{"formula": "NiV2Te2O10", "sg": "P-1", "xc": "r²SCAN+U", "bulk modulus [GPa]": 68}
{"formula": "W2Ce2N5H", "sg": "Amm2", "xc": "r2SCAN", "volume [Å³ per atom]": 12.1}
{"formula": "Zr10Si7", "sg": "P-31m", "xc": "r2SCAN", "nearest neighbours (Zr–Si) [Å]": 2.59, "nearest neighbours (Zr–Zr) [Å]": 2.83}
{"formula": "Pt3ScLa2Ge4", "sg": "P-4m2", "xc": "r2SCAN", "field gradient Vzz (La) [×10²¹ V/m²]": 5.91, "field gradient's asymmetry (La)": 0.42, "quadrupole coupling size (La) [MHz]": 29.4, "highest NQR line (La) [MHz]": 6.19, "field gradient Vzz (Sc) [×10²¹ V/m²]": 0.06, "field gradient's asymmetry (Sc)": 0.00}
{"formula": "ULa3K3Se8", "sg": "R-3m", "xc": "r²SCAN+rVV10", "volume [Å³ per atom]": 33.4}
{"formula": "C4H14N2O10Te2V2", "sg": "P-1", "xc": "r²SCAN+U+rVV10 shifted to the HSE06 gap", "refractive index at 589 nm (at 44° from c)": 1.88, "refractive index at 589 nm (at 12° from a)": 1.99, "refractive index at 589 nm (at 46° from b)": 2.07}
{"formula": "CrAlMgS4", "sg": "Imma", "xc": "r²SCAN shifted to the HSE06 gap", "refractive index at 589 nm (along a)": 2.68, "refractive index at 589 nm (along b)": 2.70, "refractive index at 589 nm (along c)": 2.70}
{"formula": "AgTeSe2", "sg": "I4mm", "xc": "r2SCAN", "formation energy [eV per atom]": 0.00}
{"formula": "ReScRa2O6", "sg": "Fm-3m", "xc": "r2SCAN", "mean Bader basin volume (Ra) [Å³]": 23.5, "mean Bader basin volume (Sc) [Å³]": 8.6, "mean Bader basin volume (Re) [Å³]": 10.2, "mean Bader basin volume (O) [Å³]": 12.6}
{"formula": "Sb3SBr7", "sg": "Cm", "xc": "r²SCAN+rVV10", "electron effective mass [electron masses]": 0.47}
{"formula": "Cs2NaCeF6", "sg": "Fm-3m", "xc": "r²SCAN+U", "energy above hull [meV/atom]": 3, "density [g/cm³]": 4.62}
{"formula": "NiTcLaSi2", "sg": "I-4m2", "xc": "r2SCAN", "plasma frequency [eV]": 3.74, "rms Fermi velocity [×10⁵ m/s]": 3.57, "resistivity times mean free path [×10⁻¹⁶ Ω m²]": 14.7, "lowest plasma frequency [eV]": 3.16, "highest plasma frequency [eV]": 4.68, "resistivity times mean free path along best axis [×10⁻¹⁶ Ω m²]": 10.1}
{"formula": "C7H6NNaO3S2", "sg": "P2_12_12_1", "xc": "r²SCAN+rVV10", "electron effective mass [electron masses]": 6.60}
{"formula": "Hg2SICl", "sg": "C2/m", "xc": "r²SCAN+rVV10", "electron mass (along b) [m_e]": 0.23, "electron mass (at 16° from the normal to the bc plane) [m_e]": 0.26, "electron mass (at 16° from c) [m_e]": 0.44}
{"formula": "NiScC", "sg": "P4_2/mmc", "xc": "r2SCAN", "volume [Å³ per atom]": 13.0}
{"formula": "alpha-P3N5", "sg": "C2/c", "xc": "GW (G0W0 from r²SCAN)", "computed band gap [eV]": 5.98, "lab value": "P3N5 (amorphous): optical gap 5.1 eV (film, approximate value)"}
{"formula": "FeCaTeO6", "sg": "P-31c", "xc": "r²SCAN+U", "mean Bader charge (Ca) [e]": 1.69, "mean Bader charge (Fe) [e]": 1.98, "mean Bader charge (Te) [e]": 3.43, "mean Bader charge (O) [e]": -1.18}
{"formula": "Rb2CrI6", "sg": "Fm-3m", "xc": "r²SCAN+U+rVV10", "states at Fermi level with spin-orbit coupling [per eV per atom]": 0.86}
{"formula": "PdNi", "sg": "R-3m", "xc": "r2SCAN", "nearest neighbours (Ni–Pd) [Å]": 2.62}
{"formula": "VPd2Te4", "sg": "C2/m", "xc": "r2SCAN", "states at Fermi level with spin-orbit coupling [per eV per atom]": 0.54}
{"formula": "V2CrO6", "sg": "P4_2/mnm", "xc": "r²SCAN+U", "nearest neighbours (V–O) [Å]": 1.85, "nearest neighbours (Cr–O) [Å]": 1.96}
{"formula": "Y4Sb2PS", "sg": "P2/m", "xc": "r²SCAN+rVV10", "band centre from the Fermi level (filled shells, P 3p) [eV]": -3.26, "electrons per atom (filled shells, S 3p)": 4.7, "band centre from the Fermi level (filled shells, S 3p) [eV]": -5.08}
{"formula": "Cd3CaF8", "sg": "Pm-3m", "xc": "HSE06", "computed least direct gap [eV]": 5.86, "computed band gap with spin-orbit coupling [eV]": 5.77}
{"formula": "Sc8AsSe4S3", "sg": "R-3m", "xc": "r2SCAN", "remark": "metallic, and in good metals electrons carry most of the heat", "bulk over shear modulus": 1.74, "longitudinal sound speed [km/s]": 6.02, "transverse sound speed [km/s]": 3.44, "mean sound speed [km/s]": 3.82, "Debye temperature [K]": 423, "minimum lattice thermal conductivity [W/(m K)]": 0.99}